Calculations on Zn3HgSe4 (#160) with PBEsol yield an E_f of -0.5 eV/atom.
Calculations on Al2AsBi (P3m1) with PET-OMat-S (machine-learned potential) yield an E_f of -0.1 eV/atom.